{"formula": "Ca4ErO(BO3)3", "sg": "Cm, monoclinic", "xc": "r2SCAN shifted to the HSE06 gap", "long-wavelength refractive index": 1.71, "high-frequency dielectric constant": 2.92, "real refractive index (589 nm)": 1.73, "long-wavelength refractive-index anisotropy": 0.031, "Δn(589 nm)": 0.031, "Vd": 60}
{"formula": "CsBaCrCl6", "sg": "P312", "xc": "r2SCAN+U+rVV10", "Ba quadrupolar coupling magnitude [MHz]": 61.2, "highest Ba NQR frequency [MHz]": 30.6, "Vzz(Cr) [×10²¹ V/m²]": -0.22, "EFG asymmetry parameter η at the Cr site": 0.00, "Cr quadrupolar coupling magnitude [MHz]": 0.792, "highest Cr NQR frequency [MHz]": 0.396}
{"formula": "La2Ni4Ga3", "sg": "Cmce", "xc": "r2SCAN", "orbital-resolved DOS at EF for La 5d (eV⁻¹ per La atom)": 0.70, "orbital-resolved DOS at EF for La 4f (eV⁻¹ per La atom)": 0.094, "orbital-resolved DOS at EF for Ni 3d (eV⁻¹ per Ni atom)": 0.64, "orbital-resolved DOS at EF for Ga 4s (eV⁻¹ per Ga atom)": 0.049, "orbital-resolved DOS at EF for Ga 4p (eV⁻¹ per Ga atom)": 0.51}
{"formula": "InTaCl6 (indium tantalum chloride)", "sg": "R-3m, rhombohedral", "xc": "r2SCAN+rVV10", "ΔE(VB1–VB2) [eV]": 0.63}
{"formula": "Sr2Ag3RuO6 (strontium silver ruthenium oxide)", "sg": "C2/m, monoclinic", "xc": "r2SCAN", "electron effective mass me* at 2° from a [m₀]": 2.0, "me*[010] [m₀]": 2.2, "electron effective mass at 2° from the normal to the ab plane [m₀]": 4.6}
{"formula": "Rb2KEuCl6 (rubidium potassium europium chloride)", "sg": "R-3m, rhombohedral", "xc": "r2SCAN+rVV10", "atomic volume [Å³/atom]": 35.5}
{"formula": "Ca4Al6PoO12", "sg": "I-43m", "xc": "HSE06", "calculated bandgap energy [eV]": 3.69}
{"formula": "intermetallic AgZnGa5", "sg": "C2/c, monoclinic", "xc": "r2SCAN", "plasma energy ħω_p [eV]": 6.03, "Fermi velocity vF (rms) [×10⁵ m/s]": 8.66, "product of resistivity and mean free path [×10⁻¹⁶ Ω m²]": 12.7, "ωp,min [eV]": 5.86, "maximum plasma frequency [eV]": 6.22, "figure of merit ρλ along the optimal transport axis [×10⁻¹⁶ Ω m²]": 11.9}
{"formula": "β-MoB2", "sg": "R-3m", "xc": "r2SCAN", "elastic tensor component C11 [GPa]": 597, "elastic tensor component C12 [GPa]": 123, "elastic tensor component C13 [GPa]": 172, "elastic tensor component C33 [GPa]": 692, "elastic tensor component C44 [GPa]": 239, "elastic tensor component C14 [GPa]": 21.0}
{"formula": "intermetallic Sr4Cu3Ag", "sg": "Pmm2, orthorhombic", "xc": "r2SCAN", "modulus of elasticity in shear [GPa]": 15.4, "Young's modulus of elasticity [GPa]": 39.4, "Poisson's ratio ν": 0.28, "calculated density [g cm⁻³]": 4.63, "inverse volume compressibility [GPa]": 28.7, "universal anisotropy index (5G_V/GR + KV/KR − 6)": 0.50}
{"formula": "Sr3Cr2ZrO9 (strontium chromium zirconium oxide)", "sg": "C2, monoclinic", "xc": "r2SCAN+U", "antiferromagnetic ordering temperature [K]": 90, "mean-field ordering temperature [K]": 168, "Curie–Weiss temperature [K]": 2.6, "spin wave (SW) bandwidth WSW [meV]": 74, "maximum magnon velocity v_max [km s⁻¹]": 14, "lowest magnon velocity [km s⁻¹]": 5.4}
{"formula": "CaZrP2", "sg": "R-3m", "xc": "r2SCAN", "minimum zirconium–phosphorus bond distance d_min [Å]": 2.68, "minimum calcium–phosphorus bond distance d_min [Å]": 2.88}
{"formula": "intermetallic CrAl3", "sg": "I4/mmm, tetragonal", "xc": "r2SCAN", "E_f [eV/atom]": -0.20, "experiment": "CrAl3 (phase not stated): formation enthalpy -12 kcal/mol (298 K)"}
{"formula": "Rb3YF6", "sg": "I4/mmm", "xc": "r2SCAN", "minimum yttrium–fluorine bond distance d_min [Å]": 2.15, "minimum rubidium–fluorine bond distance d_min [Å]": 2.60}
{"formula": "Cs3CePm2S6", "sg": "C2/m", "xc": "HSE06", "remark": "4f levels left out", "calculated smallest direct gap [eV]": 2.75}
{"formula": "Y2SnN", "sg": "R-3m", "case": "119Sn Mössbauer spectrum", "xc": "r2SCAN", "δ(Sn) relative to CaSnO3 or SnO2 [mm/s]": 2.19, "quadrupole splitting ΔEQ of Sn [mm/s]": 3.01, "Vzz(Sn) [×10²¹ V/m²]": -36.3, "EFG asymmetry parameter η at the Sn site": 0.00}